Calculated properties

InGaZnO4 (amorphous), O atom (bonded to 2 Ga and 1 Zn; to 1 In, 1 Ga and 1 Zn without the defect; 3.65 Å from the defect) at an O vacancy holding two H (charge 0; as one H on metal and a hydroxyl; the missing O was bonded to 3 In; nearest metals In at 2.0 Å, In at 2.2 Å, In at 2.3 Å, Zn at 3.0 Å and In at 3.2 Å) / HSE06 on r2SCAN geometries (remark: such values missed their lab check; a learned potential made the glass; includes a lasting rearrangement of the glass) / ¹⁷O quadrupole coupling C_Q (eQV_zz/h): 4.71 MHz
hydroxylated rutile-SnO2(110) carrying 4.7 terminal OH nm⁻² and 4.7 bridging OH nm⁻², reaction O-ZnMe* + H2O → O-Zn(OH)* + CH4 (co-reactant's ligand exchange; following O-H* + ZnMe2 → O-ZnMe* + CH4; the grafted Zn is bonded to one O and one OH of the surface), lateral cell area of 1.29 nm² / r2SCAN+rVV10 (remark: other bonds change too; sensitive to the slab's thickness) / change in zero-point energy from the separated reactants to the separated products: 0.12 eV
the gas-phase protolysis Cu(iPr-amd) + H2O2 → Cu(OOH) + HiPr-amd, HiPr-amd: N,N'-diisopropylacetamidine, iPr-amd: N,N'-diisopropylacetamidinate / ωB97X-D3(BJ) / r(Cu–N) of the reacting bond in the first reactant: 2.02 Å / MBO(Cu–N) for the reacting bond in the first reactant: 0.97 / q_Hirshfeld(Cu) in the first reactant: 0.36 e / internuclear distance of the reacting H–O bond in the second reactant: 0.97 Å / Mayer bond order of the reacting H-O bond in the second reactant: 0.98
Si2H6(ads) → SiH3SiH2(ads) + H(ads) on TiSi2(111) (C54 phase, Si termination, F precoverage 15.4 nm⁻²), lateral cell area: 1.36 nm² / optB88-vdW//rev-vdW-DF2 (remark: the same calculation in rev-vdW-DF2 missed its lab check on clean surfaces' barriers; the surface itself rearranges; the layer rearranges into a lower form than its reference; it may split as it lands; the layer has a lower arrangement that the search missed; counts from the reactant's rearranged layer; the top may be too high, as its layer is in a higher form than the reactant's; may include a further rebuilding of the surface) / reaction barrier measured from the adsorbed reactant: 1.64 eV